hexagonal AuKSe [P6₃/mmc] by DFT-r2SCAN → density ρ 6.41 g/cm3, ΔE vs. competing phases 72 meV atom⁻¹, cohesive energy per atom 3.04 eV/atom, electronic density of states at the Fermi level N(EF) 0.03 per eV per atom
monoclinic NbFeTe₃ [P2₁/m] by r2SCAN+rVV10 → density ρ 6.59 g/cm3, ΔE vs. competing phases 6 meV atom⁻¹, cohesive energy per atom 4.20 eV/atom
orthorhombic Tc₂CaBaO₆ [Cmcm] by DFT-r2SCAN → density ρ 6.25 g/cm3, ΔE vs. competing phases 51 meV atom⁻¹, cohesive energy per atom 5.74 eV/atom
Li2Mn5F12 [C2/m] by DFT-PBE → density ρ 3.42 g/cm3, cohesive energy per atom 4.34 eV/atom
rhombohedral cesium azide (CsN₃) [R3̄m] by r2SCAN+rVV10 → density ρ 2.70 g/cm3, ΔE vs. competing phases 55 meV atom⁻¹, cohesive energy per atom 3.99 eV/atom [experiment: CsN3 (I4/mcm): density 3.5 g/cm³ (approximate)]
elpasolite Cs2KAlF6 [Fm-3m] by DFT-r2SCAN → density ρ 4.25 g/cm3, ΔE vs. competing phases -40 meV atom⁻¹, cohesive energy per atom 4.57 eV/atom
ε-cobalt monosilicide by DFT-r2SCAN → density ρ 6.86 g/cm3, cohesive energy per atom 5.18 eV/atom, electronic density of states at the Fermi level N(EF) 0.14 per eV per atom [experiment: density 6.592 g/cm³ (FeSi type, X-ray)]
tetragonal bismuth phosphate (BiPO₄) [I4₁/amd] by r2SCAN+rVV10 → density ρ 6.50 g/cm3, ΔE vs. competing phases 39 meV atom⁻¹, cohesive energy per atom 5.03 eV/atom [experiment: BiPO4 (P21/m): density 6.323 g/cm³]